Simulation summary

Task: estimate the rev-vdW-DF2 result for Sn2Ge2S3Te (space group Pm).
Answer: harmonic average of the effective mass of holes over crystal directions 0.356 m₀

Task: estimate the rev-vdW-DF2 result for a sheet of AuBr (space group P42/ncm) (2 layers) (remark: doubtful).
Answer: harmonic average of the effective mass of holes over crystal directions 0.408 m₀

Task: estimate the DFT-LDA result for TaVW2O11 (space group R3m) (remark: doubtful).
Answer: harmonic average of the effective mass of holes over crystal directions 2.399 m₀

Q: What does DFT-LDA give for a sheet of ordered ZrS0.5Se1.5 (space group Cm) (1L)?
A: The harmonic average of the effective mass of holes over crystal directions is 0.160 m₀.

Q: What does r2SCAN meta-GGA give for γ-lithium aluminium oxide?
A: The harmonic average of the effective mass of holes over crystal directions is 2.583 m₀.

Task: estimate the DFT (PBE) result for NaAuCu2Hg2I8 (space group F222).
Answer: harmonic average of the effective mass of holes over crystal directions 0.496 m₀ and mixing energy relative to AuCuHgI4 and NaCuHgI4 in the P222 structure 5.827 meV per atom

Q: What does DFT (PBEsol) give for In2Ga2AlP5 (space group Cm)?
A: The harmonic average of the effective mass of holes over crystal directions is 0.217 m₀, the Voigt–Reuss–Hill shear modulus is 41.67 GPa and the E_VRH is 105.9 GPa.

Task: estimate the DFT (PBEsol) result for ordered Li2Ge0.5Si0.5S3 (space group Cm).
Answer: harmonic average of the effective mass of holes over crystal directions 1.821 m₀

Task: estimate the r2SCAN meta-GGA result for K8Ag2Au2Bi3Sb (space group Cm).
Answer: harmonic average of the effective mass of holes over crystal directions 1.240 m₀

Task: estimate the PBE+D3(BJ) result for Sb2SeSI2 (space group Pmc21) (remark: doubtful).
Answer: harmonic average of the effective mass of holes over crystal directions 0.793 m₀

Q: What does PBE+D3(BJ) give for WMoS4 (space group Cm)?
A: The harmonic average of the effective mass of holes over crystal directions is 0.665 m₀.

Task: estimate the DFT (PBE) result for ordered YAl1.5In1.5N4 (space group R-3m).
Answer: harmonic average of the effective mass of holes over crystal directions 0.749 m₀

Q: What does DFT (PBE) give for ordered Hf0.5Zr0.5SnSe4 (space group C2) (remark: doubtful)?
A: The harmonic average of the effective mass of holes over crystal directions is 0.646 m₀.

Task: estimate the LAK result for CdAlGaSe4 (space group I-4) (remark: doubtful).
Answer: harmonic average of the effective mass of holes over crystal directions 0.491 m₀

Q: What does DFT (PBEsol) give for La4N3H2F (space group P2/m) (remark: doubtful)?
A: The harmonic average of the effective mass of holes over crystal directions is 1.111 m₀.

Task: estimate the DFT (PBE) result for YLuAl2O6 (space group R32).
Answer: harmonic average of the effective mass of holes over crystal directions 0.890 m₀ and maximum zone-centre vibrational frequency of the computational cell 742.7 1/cm

Q: What does r2SCAN meta-GGA give for In4Ga4As7P (space group Pm)?
A: The harmonic average of the effective mass of holes over crystal directions is 0.080 m₀ and the mixing energy relative to InGaAs2 and InGaP2 in the Amm2 structure is 4.090 meV per atom.

Q: What does BLYP give for a sheet of MoSSe (space group C2/m) (1L)?
A: The harmonic average of the effective mass of holes over crystal directions is 0.670 m₀.

Task: estimate the LDA (VWN) result for a sheet of Sb2Te3 (space group R-3m) (3 layers) (remark: doubtful: the gap is so narrow that the bands may be inverted).
Answer: harmonic average of the effective mass of holes over crystal directions 0.393 m₀

Task: estimate the DFT (PBEsol) result for ScInGa2O6 (space group Cm) (remark: doubtful).
Answer: harmonic average of the effective mass of holes over crystal directions 1.155 m₀

Q: What does DFT-LDA give for ordered SrHf0.5Ti0.5O3 (space group I4/m) (remark: doubtful)?
A: The harmonic average of the effective mass of holes over crystal directions is 2.069 m₀.

Q: What does DFT-LDA give for In2AlGaO6 (space group R3) (remark: doubtful)?
A: The harmonic average of the effective mass of holes over crystal directions is 1.941 m₀.

Q: What does DFT (PBEsol) give for AlIn4GaN6 (space group Cm)?
A: The harmonic average of the effective mass of holes over crystal directions is 0.246 m₀ and the mixing energy relative to Al5GaN6 and In5GaN6 in the P31m structure is 0.497 meV per atom.

Q: What does LAK give for Pb2CdHg3Se2Te4 (space group Cm)?
A: The harmonic average of the effective mass of holes over crystal directions is 0.566 m₀.

Q: What does DFT-LDA give for ordered LaGa0.5Al0.5O3 (space group I4/m)?
A: The harmonic average of the effective mass of holes over crystal directions is 1.206 m₀.

Q: What does rev-vdW-DF2 give for a sheet of delta-GaSe (space group P63mc) (1 layer)?
A: The harmonic average of the effective mass of holes over crystal directions is 2.824 m₀.

Task: estimate the DFT (PBEsol) result for ordered In0.2Al0.8Sb (space group R3m).
Answer: harmonic average of the effective mass of holes over crystal directions 0.159 m₀

Task: estimate the DFT (PBE) result for ordered Mg0.5Hg0.25Zn0.25Te (space group R3m).
Answer: harmonic average of the effective mass of holes over crystal directions 0.177 m₀, Voigt–Reuss–Hill shear modulus 14.07 GPa, E_VRH 37.32 GPa, elastic stiffness coefficient c11 57.39 GPa and elastic stiffness coefficient c12 25.54 GPa

Q: What does PBE+D4 give for GaAl4Sb5 (space group Imm2)?
A: The harmonic average of the effective mass of holes over crystal directions is 0.154 m₀.

Q: What does rev-vdW-DF2 give for a sheet of W2MoS3Se3 (space group Cm) (2L)?
A: The harmonic average of the effective mass of holes over crystal directions is 1.211 m₀.

Task: estimate the mBJ result for ordered LaSc4Al0.5In0.5N6 (space group C2/m).
Answer: harmonic average of the effective mass of holes over crystal directions 0.624 m₀

Task: estimate the DFT (PBE) result for Ti3SnO8 (space group R-3).
Answer: harmonic average of the effective mass of holes over crystal directions 0.778 m₀